Computed values

PET-OMAD-S (machine-learned potential) run on Sn3Si2GeO12 (No. 3) finished: lowest q = 0 optical phonon frequency ν_opt (minus sign if imaginary) = -68.83 cm⁻¹
GFN1-xTB (tight binding) run on GeSiC2 (P3m1), +2.4% biaxial strain in the (11-20) plane finished: lowest q = 0 optical phonon frequency ν_opt (minus sign if imaginary) = 184.0 cm⁻¹
DFT (PBE) run on GeSi3 (P21/m), at 1.5 GPa finished: lowest q = 0 optical phonon frequency ν_opt (minus sign if imaginary) = 69.06 cm⁻¹
PET-OMAD-S (machine-learned potential) run on HfSi (No. 62), constrained to the TiSi lattice finished: lowest q = 0 optical phonon frequency ν_opt (minus sign if imaginary) = 133.4 cm⁻¹
PBE+D3(BJ) run on PtS2 (No. 164), uniaxial strain ∥ [11-20]: -1.5%, transverse dimensions constant finished: lowest q = 0 optical phonon frequency ν_opt (minus sign if imaginary) = 294.7 cm⁻¹
CHGNet 0.3.0 (machine-learned potential) run on theta-TaN finished: lowest q = 0 optical phonon frequency ν_opt (minus sign if imaginary) = 393.9 cm⁻¹
DFT (PBEsol) run on Si2N2O (Cmc21), +2% uniaxial strain along [001] finished: lowest q = 0 optical phonon frequency ν_opt (minus sign if imaginary) = 160.5 cm⁻¹, average ε_∞ = 3.388, n_∞ (orientational average) = 1.841 [experiment: unstrained Si2N2O (sinoite, Cmc21): refractive index 1.855 (at 589 nm, middle principal value)]
DFT (LDA) run on HgCu2Ni (No. 123) finished: lowest q = 0 optical phonon frequency ν_opt (minus sign if imaginary) = 107.1 cm⁻¹
MACE-MPA-0 (machine-learned potential) run on Hf2LaKO6 (No. 38) finished: lowest q = 0 optical phonon frequency ν_opt (minus sign if imaginary) = -30.93 cm⁻¹
MACE-MPA-0 (machine-learned potential) run on ordered Cd0.5Zn0.5O (No. 156), +1% biaxial strain parallel to (0001) finished: lowest q = 0 optical phonon frequency ν_opt (minus sign if imaginary) = 69.80 cm⁻¹
DFT (PBE) run on CdHgSeTe (No. 25) finished: lowest q = 0 optical phonon frequency ν_opt (minus sign if imaginary) = 24.43 cm⁻¹
DFT (PBEsol) run on PdRu (No. 123) finished: lowest q = 0 optical phonon frequency ν_opt (minus sign if imaginary) = 164.8 cm⁻¹